According to r²SCAN+rVV10, W2MoSe4S2 in P3m1 has a mean Bader basin volume (W) of 14.0 Å³, a mean Bader basin volume (Mo) of 12.8 Å³, a mean Bader basin volume (Se) of 24.1 Å³ and a mean Bader basin volume (S) of 23.1 Å³. At the r2SCAN meta-GGA level, CaAuInAl in Amm2 shows a reflectance (450 nm) of 60 %, a reflectance (550 nm) of 55 %, a reflectance (633 nm) of 56 % and a reflectance (650 nm) of 56 %. According to r²SCAN+rVV10, CH₄N₂S in Pmc2₁ has an energy above hull of 19 meV/atom, a cohesive energy of 3.97 eV/atom and a density of 1.51 g/cm³. At the r2SCAN meta-GGA level, Zr2MoSi2 in P4/mbm shows a formation energy of -0.84 eV/atom. At the GW (G₀W₀@r²SCAN) level, KAuF₆ in R-3m shows a calculated band gap of 6.46 eV. According to r2SCAN meta-GGA, tin-119 Mössbauer spectra of Ba₂Au₃InSn₄ in P-4m2 has a mean isomer shift against CaSnO3 or SnO2 of 2.10 mm/s. At the r2SCAN meta-GGA level, Ca3CuGa3Sn2 in P-62m shows a volume of 22.6 Å³/atom. At the r²SCAN+rVV10 level, KAg₂ReBr₈ in P-1 shows a mean Bader basin volume (K) of 22.9 Å³, a mean Bader basin volume (Ag) of 20.4 Å³, a mean Bader basin volume (Re) of 14.7 Å³ and a mean Bader basin volume (Br) of 33.0 Å³. At the r2SCAN meta-GGA level, BaCu₃P₃ in Pm-3n shows a states at the Fermi level per eV per atom of its element (Ba 5d) of 0.14, a states at the Fermi level per eV per atom of its element (Cu 3d) of 0.24 and a states at the Fermi level per eV per atom of its element (P 3p) of 0.67. According to r²SCAN+U, NiGaBO₄ in Cmcm has an electron effective mass of 0.41 m_e. According to r²SCAN+U, Sr₃Cr₂O₈ in P-1 has a formation energy of -2.67 eV/atom. According to r²SCAN+rVV10, La6SiSe3S2 in C2/m has a reflectance (450 nm) of 22 %, a reflectance (550 nm) of 22 %, a reflectance (633 nm) of 26 % and a reflectance (650 nm) of 28 %. At the r2SCAN meta-GGA level, CuZnAl₄ in I4₁/amd (remark: metallic, and in good metals electrons carry most of the heat) shows an electronic thermal conductivity by Wiedemann Franz at 300 K of 100 W/(m K), a bulk over shear modulus of 1.66, a longitudinal sound speed of 6.46 km/s, a transverse sound speed of 3.73 km/s, a mean sound speed of 4.14 km/s, a Debye temperature of 485 K and a minimum lattice thermal conductivity of 1.2 W/(m K). At the r2SCAN meta-GGA level, TiNbAu₄ in P4/mmm shows a permittivity at 633 nm (ε1) of -2.5 and a permittivity at 633 nm (ε2) of 13. At the r2SCAN meta-GGA level, FeCo₆ in I4/mmm shows a reflectance (450 nm) of 53 %, a reflectance (550 nm) of 49 %, a reflectance (633 nm) of 46 % and a reflectance (650 nm) of 48 %. At the r2SCAN meta-GGA level, La₂RuPt in P4/mmm shows a nearest neighbours (La–Ru) of 3.09 Å and a nearest neighbours (La–Pt) of 3.15 Å.